Computed values

We ran PET-MAD-S 1.6 (machine-learned potential) on Ca3HfZr2N6 [C2/m, monoclinic] and found that its Hill-averaged shear modulus G_H is 133.3 GPa, its isotropic Young's modulus in the Voigt–Reuss–Hill (VRH) scheme is 316.7 GPa, its highest phonon frequency at q = 0 for the cell used in the calculation is 622.2 1/cm, its excess enthalpy over a mechanical mixture of R-3m CaHfN2 and R-3m CaZrN2 is 0.701 meV/atom, its VRH Poisson's ratio is 0.188 and its polycrystalline longitudinal sound velocity is 7.630 km s⁻¹. When RbGaF4 [P4/mmm] is calculated with PET-MAD-S 1.6 (machine-learned potential), the Hill-averaged shear modulus G_H is 23.52 GPa, the isotropic Young's modulus in the Voigt–Reuss–Hill (VRH) scheme is 62.35 GPa, the C11 is 159.7 GPa, the C12 is 21.70 GPa, the C13 is 23.75 GPa and the C33 is 92.91 GPa. We ran DFT-PBEsol on Cs2WO4 [I-42m] and found that its Hill-averaged shear modulus G_H is 1.75 GPa, its isotropic Young's modulus in the Voigt–Reuss–Hill (VRH) scheme is 5.06 GPa, its C11 is 22.39 GPa, its C12 is 15.37 GPa and its C13 is 13.18 GPa. When Mg3HgSe2Te2 [R3m] is calculated with PET-OMat-S+D3(BJ) (machine-learned potential), the Hill-averaged shear modulus G_H is 13.30 GPa, the isotropic Young's modulus in the Voigt–Reuss–Hill (VRH) scheme is 36.07 GPa, the C11 is 62.60 GPa, the C12 is 31.72 GPa, the C13 is 30.23 GPa and the C33 is 65.59 GPa. When zincblende indium monobismuthide is calculated with PET-OMAD-S (machine-learned potential), the Hill-averaged shear modulus G_H is 14.58 GPa, the isotropic Young's modulus in the Voigt–Reuss–Hill (VRH) scheme is 38.44 GPa, the C11 is 47.25 GPa, the C12 is 29.09 GPa, the C44 is 20.04 GPa and the highest phonon frequency at q = 0 for the cell used in the calculation is 141.1 1/cm. We ran SevenNet-0+D3(BJ) (machine-learned potential) on SrCaMgTeO6 [Cm, monoclinic] and found that its Hill-averaged shear modulus G_H is 55.24 GPa, its isotropic Young's modulus in the Voigt–Reuss–Hill (VRH) scheme is 145.3 GPa, its highest phonon frequency at q = 0 for the cell used in the calculation is 755.1 1/cm, its VRH Poisson's ratio is 0.315, its polycrystalline longitudinal sound velocity is 6.328 km s⁻¹ and its v_t (polycrystal) is 3.290 km s⁻¹. We ran GFN1-xTB (tight binding) on Ga6N5As [P31m, trigonal] and found that its Hill-averaged shear modulus G_H is 46.24 GPa, its isotropic Young's modulus in the Voigt–Reuss–Hill (VRH) scheme is 117.3 GPa, its C11 is 153.3 GPa, its C12 is 55.71 GPa, its C13 is 43.55 GPa and its C33 is 168.9 GPa. When In6N2P3As [P3m1, trigonal] is calculated with DFT-PBEsol, the Hill-averaged shear modulus G_H is 29.00 GPa, the isotropic Young's modulus in the Voigt–Reuss–Hill (VRH) scheme is 76.98 GPa, the C11 is 110.0 GPa, the C12 is 56.03 GPa, the C13 is 48.62 GPa and the C33 is 145.3 GPa. When TiTaW4 [Cmmm] is calculated with PET-OMAD-S (machine-learned potential), the Hill-averaged shear modulus G_H is 82.24 GPa, the isotropic Young's modulus in the Voigt–Reuss–Hill (VRH) scheme is 220.5 GPa, the VRH Poisson's ratio is 0.341, the polycrystalline longitudinal sound velocity is 4.514 km s⁻¹, the v_t (polycrystal) is 2.219 km s⁻¹ and the Θ_D (elastic) is 294.5 K. We ran PET-OMat-S (machine-learned potential) on CaZnPb2As4 [I-4, tetragonal] and found that its Hill-averaged shear modulus G_H is 9.98 GPa, its isotropic Young's modulus in the Voigt–Reuss–Hill (VRH) scheme is 27.62 GPa, its C11 is 47.27 GPa, its C12 is 35.98 GPa, its C13 is 34.56 GPa and its C33 is 51.74 GPa. We ran PET-OMAD-S (machine-learned potential) on Na2BaP2 [I4/mmm, tetragonal] and found that its Hill-averaged shear modulus G_H is 24.62 GPa, its isotropic Young's modulus in the Voigt–Reuss–Hill (VRH) scheme is 59.36 GPa, its C11 is 68.72 GPa, its C12 is 20.41 GPa, its C13 is 17.17 GPa and its C33 is 57.07 GPa. When Ca3ZnO4 [Pm] is calculated with rigid-ion Morse (force field), the Hill-averaged shear modulus G_H is 19.88 GPa, the isotropic Young's modulus in the Voigt–Reuss–Hill (VRH) scheme is 55.52 GPa, the VRH Poisson's ratio is 0.396, the polycrystalline longitudinal sound velocity is 5.891 km s⁻¹, the v_t (polycrystal) is 2.440 km s⁻¹ and the Θ_D (elastic) is 329.6 K.